Calculated properties

## AlMe2Cl adsorbed on bare Ag(111), coverage 0.87 per nm², intact
vdW-DF2 results
remark: the same calculation in r2SCAN+rVV10 missed its lab check; counts from the monomer, though the vapour can be largely dimers
adsorption energy, defined as E(adsorbate/surface) − E(surface) − E(free adsorbate): -0.47 eV

## platinum dialuminide (Fm-3m), stoichiometric composition
RPBE + transition-state theory with r²SCAN vibrations results
remark: the same calculation in r2SCAN missed its lab check on diffusion in compounds; a lower path may exist
diffusion activation energy Q at 300 °C for net transport of entire formula units (not tracer diffusion): 2.93 eV
log10[Df.u. (cm² s⁻¹)] for net mass transport of complete formula units, not tracer diffusion, at 100 °C: -40.7
log10[Df.u. (cm² s⁻¹)] for net mass transport of complete formula units, not tracer diffusion, at 300 °C: -26.9
log10[Df.u. (cm² s⁻¹)] for net mass transport of complete formula units, not tracer diffusion, at 400 °C: -23.1

## substrate-free film of 16 cation layers cut parallel to (11-20) from a wurtzite-type AlN crystal (P63mc), clean surface
r²SCAN+rVV10 results
remark: not checked against measurements
surface energy per unit area (mean of both faces): 2.74 J m-2
ΔE vs. bulk WZ (P63mc): 285.6 meV per cation
unsigned vacuum potential jump ΔV_vac between opposite faces: 0.00 eV

## Pd on free-standing 1L h-BN with a single-ring hexavacancy
RPBE on r²SCAN+rVV10 geometries results
remark: the same calculation in r2SCAN+rVV10 missed its lab check
binding energy at the most stable site, relative to the free atom (positive = bound): 4.90 eV
ΔE_min (ref. adatom on pristine sheet): -4.42 eV

## Σ3 (441)/(225) asymmetric tilt boundary about [1-10] in CsCl-type IrAl
PBEsol+SOC + Landauer transport results
remark: the same calculation in r2SCAN missed its lab check on pure metals' clean boundaries; may not be converged
area-specific resistance: 8.91 fΩ m²
electron reflection coefficient R (mean), (441) side incidence: 73.0 %
electron reflection coefficient R (mean), (225) side incidence: 73.5 %
specific Landauer conductance (per unit area): 0.08223 ×10¹⁵ S/m²

## Si(100)-(2×1), with one F on each dimer atom, etch step (*Si)SiF3 + *Ge-F → *Si + *Ge + SiF4(g) (SiF4 leaving, with a neighbour's F; once the site has reacted with 2 F2; Ge in place of one of the site's Si neighbours), 1.18 nm² cell
HSE06-D3(BJ)//r²SCAN+rVV10 results
remark: r2SCAN+rVV10 missed its lab check on barriers
forward activation energy: 0.77 eV
reverse barrier from the adsorbed products: 1.16 eV

## Ta (Im-3m), free-standing 1.17 nm thick (110) film, 5 atomic layers, with 6.5 O atoms/nm² adsorbed in an ordered layer on the top face, 300 K, current along [001]
RPBE on rescaled r²SCAN geometries results
remark: not checked against measurements
Sharvin conductance per unit width: 20.4 G₀/nm
area-normalized ballistic conductance: 1.34 ×10¹⁵ S/m²
ratio of ballistic conductance per cross-sectional area to that of the bulk: 0.767
conductivity ratio σ/σ_bulk assuming equal, constant relaxation times: 0.582
G_bal/G_bal,clean along the same crystal direction: 0.875

## gaseous Sb(OMe)2, name: dimethoxoantimony
PBE0-D3(BJ)//ωB97X-D3(BJ) results
remark: not checked against measurements
first vertical ionization energy: 7.63 eV
adiabatic ionisation energy: 7.01 eV
VEA: 0.88 eV
AEA: 1.14 eV
vertical detachment energy (VDE) of the anion: 1.25 eV

## the aqueous equilibrium [Zr(OH)4(H2O)2] + H2PO2⁻ + H⁺ ⇌ [Zr(H2PO2)(OH)3(H2O)2] + H2O, ligand, in any protonation state: hypophosphite
ωB97M-V/C-PCM//B3LYP-D4 with no outer waters and a literature proton hydration energy results
remark: not checked against measurements, and ωB97M-V/SMD's mean absolute error on binding constants is 8.1 log units
log K value for the reaction at 25 °C: 13.9

## surface step Co(CH₂CHCH₂)(ads) → Co(ads) + CH₂CHCH₂(ads) on CoAl(110) with mixed Al/Co termination
rev-vdW-DF2 results
remark: this method puts whole depositions too far uphill; the program warned about an electronic state
ΔE_rxn (species adsorbed separately): -0.04 eV

## gas-phase reaction Si(nPr)(OMe)3 → Si(nPr)(OMe)2 + OMe
a collision-limit estimate on CCSD(T)//PBE0-D3(BJ) results
remark: not checked against measurements
log₁₀ of the upper-bound high-pressure-limit rate coefficient in s⁻¹ at 200 °C: -37.5
log₁₀ of the upper-bound high-pressure-limit rate coefficient in s⁻¹ at 300 °C: -27.5
log₁₀ of the upper-bound high-pressure-limit rate coefficient in s⁻¹ at 400 °C: -20.5

## monoclinic gallium oxide, oxygen monovacancy (V_O), three-coordinate oxygen site bonded to two tetrahedral gallium atoms, defect charge +2, scattering by free carriers excluded, orientationally averaged
r²SCAN + T-matrix and Boltzmann transport results
remark: this method missed its lab check on dopants that give free carriers; the defect's scattering is probably a little low; a lower structure may have been missed; this charge state may not be the stable one
κL at room temperature with 1 × 10¹⁷ defects/cm³: 18.7 W m-1 K-1
phonon thermal conductivity at room temperature and a defect density of 1 × 10¹⁸ cm⁻³: 18.6 W m-1 K-1
lattice thermal conductivity κl (300 K, 1e19 defects/cm³): 17.9 W m-1 K-1
lattice thermal conductivity κL (300 K, 1e20 defects/cm³): 13.8 W m-1 K-1
kL (300 K, defect conc. 1e21 cm⁻³): 7.16 W m-1 K-1